{"compound": "gaseous Cr(C2Me2)(CO)4", "system": "name: (2-butyne)tetracarbonylchromium", "method": "ωB97M-V//ωB97X-D3(BJ)", "Cr 3d character of the vertically ionized orbital [%]": 60, "C 2p character of the vertically ionized orbital [%]": 18, "O 2p character of the vertically ionized orbital [%]": 17, "r.m.s. radius of the orbital that loses an electron on vertical ionisation [angstrom]": 1.7}